A substitutional Co impurity at the Al site in aluminum antimonide (AlSb) (q = -1, S = 3/2, without phonon–carrier scattering, n_def = 1×10²⁰ cm⁻³) was studied in PBEsol (partly with r2SCAN force constants) + T-matrix and Boltzmann transport (remark: the same calculation in r2SCAN missed its lab check on dopants that give free carriers; the defect's scattering is probably a little low; leaves out scattering by the defect's spin or reorientation), where its average phonon-defect scattering rate at 0.5 THz due to force-constant changes only equals 0.026 ns⁻¹, its average phonon-defect scattering rate at 1 THz due to force-constant changes only equals 0.60 ns⁻¹, its average phonon-defect scattering rate at 1.5 THz due to force-constant changes only equals 6.3 ns⁻¹, its average phonon-defect scattering rate at 2 THz due to force-constant changes only equals 19 ns⁻¹ and its average phonon-defect scattering rate at 3 THz due to force-constant changes only equals 5.9 ns⁻¹.
Fe at an interstitial site in indium gallium zinc oxide (ZnInGaO4) (R3m, No. 160) (ordered model, q = +3, spin moment 5 μB, without phonon-carrier scattering, n_def = 1×10²⁰ cm⁻³) was studied in r2SCAN + T-matrix and Boltzmann transport (remark: this method missed its lab check on dopants that give free carriers; the defect's scattering is probably a little low; leaves out scattering by the defect's spin or reorientation; the real, disordered material conducts heat much less well), where its average phonon-defect scattering rate at 1.5 THz due to force-constant changes only equals 8.2 ns⁻¹.
A substitutional As impurity at the Hf site in monoclinic hafnia (P21/c, No. 14) (net charge +1 per defect, number density 1 x 10^20/cm^3, scattering by free charge carriers excluded) was studied in PBEsol (partly with r2SCAN force constants) + T-matrix and Boltzmann transport (remark: the same calculation in r2SCAN missed its lab check on dopants that give free carriers; the defect's scattering is probably a little low; the host's anharmonic force constants fit less well than usual), where its average phonon-defect scattering rate at 1.5 THz due to force-constant changes only equals 1.9 ns⁻¹, its average phonon-defect scattering rate at 2 THz due to force-constant changes only equals 9.1 ns⁻¹, its average phonon-defect scattering rate at 3 THz due to force-constant changes only equals 55 ns⁻¹, its average phonon-defect scattering rate at 4 THz due to force-constant changes only equals 59 ns⁻¹, its average phonon-defect scattering rate at 6 THz due to force-constant changes only equals 75 ns⁻¹ and its average phonon-defect scattering rate at 8 THz due to force-constant changes only equals 110 ns⁻¹.
Within r2SCAN + T-matrix and Boltzmann transport, a substitutional Ag impurity at the Zn site in zinc(II) oxide (ZnO) (net charge -1 per defect, number density 1 x 10^20/cm^3, scattering by free charge carriers excluded) (remark: this method missed its lab check on dopants that give free carriers; the defect's scattering is probably a little low; the longest shear waves are probably too slow; rough, as an atom is too loosely held to be harmonic) is found to have an average phonon-defect scattering rate at 0.5 THz due to force-constant changes only of 0.15 ns⁻¹ and an average phonon-defect scattering rate at 1 THz due to force-constant changes only of 2.9 ns⁻¹.
Within r2SCAN + T-matrix and Boltzmann transport, Mg at an interstitial site in boron nitride (BN) (F-43m, No. 216) (N_defect = 1E+20 cm-3, zero defect charge) (remark: this method missed its lab check) is found to have an average phonon-defect scattering rate at 3 THz due to force-constant changes only of 1.5 ns⁻¹, an average phonon-defect scattering rate at 4 THz due to force-constant changes only of 5.4 ns⁻¹, an average phonon-defect scattering rate at 6 THz due to force-constant changes only of 42 ns⁻¹, an average phonon-defect scattering rate at 8 THz due to force-constant changes only of 210 ns⁻¹, an average phonon-defect scattering rate at 12 THz due to force-constant changes only of 270 ns⁻¹ and an average phonon-defect scattering rate at 16 THz due to force-constant changes only of 250 ns⁻¹.
Within PBEsol (partly with r2SCAN force constants) + T-matrix and Boltzmann transport, a substitutional Ti impurity at the Ga site in gallium(III) arsenide (GaAs) (q = -1, S = 2/2, without phonon–carrier scattering, n_def = 1×10²⁰ cm⁻³) (remark: the same calculation in r2SCAN missed its lab check on dopants that give free carriers; the defect's scattering is probably a little low; leaves out scattering by the defect's spin or reorientation; from a small supercell, whose images affect the defect strongly; the force constants are rough; sensitive to a small gap between the defect's levels) is found to have an average phonon-defect scattering rate at 0.5 THz due to force-constant changes only of 0.092 ns⁻¹, an average phonon-defect scattering rate at 1 THz due to force-constant changes only of 2.3 ns⁻¹, an average phonon-defect scattering rate at 1.5 THz due to force-constant changes only of 37 ns⁻¹, an average phonon-defect scattering rate at 2 THz due to force-constant changes only of 86 ns⁻¹, an average phonon-defect scattering rate at 3 THz due to force-constant changes only of 46 ns⁻¹ and an average phonon-defect scattering rate at 4 THz due to force-constant changes only of 3.8 ns⁻¹.
Cl at an interstitial site in c-boron arsenide (net charge +1 per defect, number density 1 x 10^20/cm^3, scattering by free charge carriers excluded) was studied in r2SCAN + T-matrix and Boltzmann transport (remark: this method missed its lab check on dopants that give free carriers; rough, as an atom is too loosely held to be harmonic), where its average phonon-defect scattering rate at 1.5 THz due to force-constant changes only equals 0.27 ns⁻¹, its average phonon-defect scattering rate at 2 THz due to force-constant changes only equals 1.3 ns⁻¹, its average phonon-defect scattering rate at 3 THz due to force-constant changes only equals 70 ns⁻¹, its average phonon-defect scattering rate at 4 THz due to force-constant changes only equals 47 ns⁻¹, its average phonon-defect scattering rate at 6 THz due to force-constant changes only equals 62 ns⁻¹ and its average phonon-defect scattering rate at 8 THz due to force-constant changes only equals 74 ns⁻¹.